N at the coincidence interface of Cu(111) with N-terminated wurtzite AlN(000-1) (lowest-energy interstitial position, area per solute 0.72 nm², commensurate at 13:9 surface cells, twist angle of 13.9°, in-plane strains of -2.2% and -2.2% in AlN) was studied in DFT (r2SCAN) (remark: not checked against measurements; an idealized interface, with no sites tried inside the AlN; the cell's two interfaces act on each other across the thin layer), where its energy of the segregated solute minus that of the solute on an interstitial site in bulk Cu equals -0.55 eV.